Calculated properties

Calculations on a C dangling bond back-bonded to three Si atoms near the interface of SiO2 on the polar faces of 4H-SiC (model 3) (0.8 Å into the 4H-SiC from interface 2, the C face, (000-1), of 4H-SiC against SiO2, total charge 0, reaction: C• + H2 → C-H + H) with r²SCAN+rVV10 (remark: one path at one site in one model; the same calculation in HSE06 missed its lab check) yield a ΔEIS vs. DB⁰ + H2(g) of 0.08 eV, an energy of the transition state with respect to the neutral dangling bond plus free H2 of 0.27 eV, a ΔEFS vs. DB⁰ + H2(g) of 0.08 eV and a ΔE of reaction, isolated reactants to isolated products of 0.16 eV.